Calculated properties

Within rVV10, a neutral oxygen vacancy (Vac_{O}) in RbVOBr4 [#5] (28-atom supercell) is found to have a calculated occupied-unoccupied gap of 0.000 eV.

A selenium-for-bromine substitution (Se_{Br}) in a sheet of ScBr3 (4.17% Se doping) was studied in HSE06, where its thickness d from the bottommost to the topmost atom equals 3.185 Å, its average bond length at the dopant site (2 nearest neighbors) equals 2.690 Å and its per-atom area change ΔA/A_0 equals -0.220 %.

Ti6Sn2O(111) surface [#225] (9.5 Å thick film) was studied in HSE06, where its workfunction equals 4.3 eV.

Ti6CuSe2 [#189] was studied in PBEsol, where its enthalpy of formation equals -0.6 eV/atom.

Within MACE-MPA-0 (machine-learned potential), neutral interstitial zinc (Zn_{i}) in Cd4Zn4Se7Te [#25] (relative to the pure elements, supercell of 32 atoms) is found to have a defect formation enthalpy ΔH_f of 1.9 eV.

Within HSE06, the (100) surface of Al5P3Sb2 [Imm2] (8.1 Å film) is found to have a valence band maximum below the vacuum level of 5.8 eV.

Mg2MnPd3(10-10) surface [#164] (7.6 Å thick film) was studied in PBEsol (remark: not the ground state), where its mean nearest-neighbour distance equals 2.590 Å, its slab thickness between the outermost nuclei equals 6.436 Å and its shortest interatomic contact equals 2.500 Å.

Within PBEsol, a (110)-oriented film of Pd2AuBi (t ≈ 9 Å, outermost Au atoms replaced with Cu) is found to have a mean nearest-neighbour distance of 2.685 Å, a thickness d from the bottommost to the topmost atom of 7.439 Å and a separation between a replacement atom and the closest atom in the rest of the thin film of 2.578 Å.

Within BEEF-vdW, the (100) surface of BaIrRhSi2 [I-4m2] (8.2 Å film) is found to have a DOS within ~0.2 eV of E_F of 0.479 states/eV per atom.

The (100) surface of SrCu2As2 [P4/nmm] (4.2 Å film) was studied in PBEsol, where its surface energy equals 0.8 J m⁻².

Within LDA, a (010)-oriented film of WPt3Ni (thickness ≈ 14 Å, indices referred to the ordered cell, Au substituted for the outermost Pt) is found to have a calculated electronic band gap of 0.0 eV.

W3Si4 [#139] was studied in BLYP (remark: doubtful: it includes the strain energy of another functional's geometry), where its enthalpy of formation equals 0.1 eV/atom.